Calculated properties

* gas-phase abstraction Pt(CH3)2(cod) + H → Pt(cyclo[CH2CH2CHCHCH2CHCHCH])(CH3)2 + H2, cod: 1,5-cyclooctadiene: ωB97X-D3(BJ) activation entropy at 298 K and 1 bar (from separated reactants, doublet path) -90.0 J/(mol K), zero-point contribution to the activation enthalpy (from separated reactants, doublet path) -7.1 kJ/mol
* gas-phase protolysis Co(acac)2 + HCOOH → Co(HCOO)(acac) + Hacac, Hacac: acetylacetone (enol), acac: acetylacetonate: ωB97X-D3(BJ) activation entropy at 298 K and 1 bar (from separated reactants, quartet path) -163.3 J/(mol K), zero-point contribution to the activation enthalpy (from separated reactants, quartet path) 2.5 kJ/mol
* gas-phase reaction Ru(C2H5)Cp(CO)2 + cyclo[OSiH2OSiH2OSiH2OSiH2] → Ru(OSiH2OSiH2OSiH2OSiH2CH2CH3)Cp(CO)2, second reactant: a molecular model of a siloxane ring of four Si; surface modeled: silica: ωB97X-D3(BJ) activation entropy at 298 K and 1 bar (from separated reactants, singlet path) -211.3 J/(mol K), zero-point contribution to the activation enthalpy (from separated reactants, singlet path) -3.3 kJ/mol
* gas-phase reaction HfCpCl3 + HOSiH2OSiH2OH → Hf(OSiH2OSiH2OH)CpCl2 + HCl, path: proton relay through the neighboring OH; second reactant: a molecular model of a pair of neighbouring silanols; surface modeled: silica: ωB97X-D3(BJ) activation entropy at 298 K and 1 bar (from separated reactants, singlet path) -229.5 J/(mol K), zero-point contribution to the activation enthalpy (from separated reactants, singlet path) -4.8 kJ/mol
* gas-phase protolysis Ru(EtCp)(dmpd) + HCl → Ru(dmpd)Cl + EtCpH, EtCpH: 1-ethylcyclopentadiene, dmpd: 2,4-dimethylpentadienyl: ωB97X-D3(BJ) activation entropy at 298 K and 1 bar (from separated reactants, singlet path) -151.2 J/(mol K), zero-point contribution to the activation enthalpy (from separated reactants, singlet path) 9.9 kJ/mol
* reaction SiH(CH3)3(g) + Si2H6(g) → CH3SiH(CH3)SiH3(g) + SiH3CH3(g): ωB97X-D3(BJ) activation entropy at 298 K and 1 bar (from separated reactants, singlet path) -178.2 J/(mol K), zero-point contribution to the activation enthalpy (from separated reactants, singlet path) 9.7 kJ/mol
* Ga(CH2)(CH3)2 + CH4 abstraction channel of the gas-phase Ga(CH3)3 + CH3 reaction: ωB97X-D3(BJ) activation entropy at 298 K and 1 bar (from separated reactants, doublet path) -113.9 J/(mol K), zero-point contribution to the activation enthalpy (from separated reactants, doublet path) -1.5 kJ/mol
* gas-phase protolysis Ni(tmeda)Cl2 + HCOOH → Ni(tmeda)(HCOO)Cl + HCl, tmeda: tetramethylethylenediamine: ωB97X-D3(BJ) activation entropy at 298 K and 1 bar (from separated reactants, triplet path) -182.4 J/(mol K), zero-point contribution to the activation enthalpy (from separated reactants, triplet path) -6.0 kJ/mol